Simulation summary

crystal  symmetry  case  theory  result
Hf2Ti3C2N3  #44  -  MACE-MPA-0 (machine-learned potential)  shear modulus (VRH average) 179.4 GPa; Hill-averaged Young's modulus 441.9 GPa; Hill-averaged Poisson ratio 0.232; longitudinal wave velocity of the polycrystalline aggregate 7.657 km/s; transverse elastic wave velocity in the polycrystal 4.525 km/s; Debye temperature derived from elastic moduli 676.4 K
GeBi2Te4  -  sheet  optB88-vdW  theoretical lowest direct bandgap 0.574 eV